Calculated properties

DFT-r2SCAN predicts that interstitially incorporated Zr in amorphous Ni50Ta50 (relaxed from the largest voids, mean over sites) (remark: a learned potential made the glass) has a Bader charge of Zr (at the easiest hop's saddle) of 1.26 e, a Bader volume of Zr (at the easiest hop's saddle) of 13.8 Å³, a magnetic moment of Zr (at the easiest hop's saddle) of 0 μB and a distance from Zr to its nearest atom (at the easiest hop's saddle) of 2.48 Å.

RPBE gives Ru in Fm-3m (under a constant hydrostatic pressure of 4 GPa, in tension along [111], other stresses relaxed, stress and strain counted from the hydrostatic state) (remark: past the first instability in r2SCAN) a true tensile stress (at 20% tensile strain) of 49.5 GPa, a true tensile stress (at 22.5% tensile strain) of 48.8 GPa and a true tensile stress (at 25% tensile strain) of 47.4 GPa.

r2SCAN+rVV10 with PBEsol's Born charges and ε∞ gives perovskite SrHfO3 with 1 W substituting for Hf and 1 Sr vacancy per 8 formula units (lowest arrangement found, stress-free, space group P1, pseudocubic axes a ≤ b ≤ c, single domain at 0 K and fixed strain) (remark: not checked against measurements; the cell is polar, so this may be a frozen ferroelectric's response) a permittivity between fields of ±1 MV/cm (along a) of 38.9, a polarization induced by 1 MV/cm (along a, in the stiffer sense) of 3.25 μC/cm², an energy density stored at 1 MV/cm (along a, in the stiffer sense) of 1.59 J/cm³, a polarization induced by 1 MV/cm (along a, in the softer sense) of 3.46 μC/cm² and an energy density stored at 1 MV/cm (along a, in the softer sense) of 1.73 J/cm³.

BEEF-vdW on rev-vdW-DF2 geometries predicts that an ordered monolayer of the carboxylic acid C12H25NO2 (R-COOH → RCOO* + H*, R = 11-aminoundecyl, H* on a surface anion) on clean AlN(10-10) surface (3.24 molecules per nm², 1 per cell) (remark: this kind of calculation missed its lab check; such changes were mostly too negative) has a change in work function on coating (the step in the vacuum level, with no band bending) of -2.12 eV.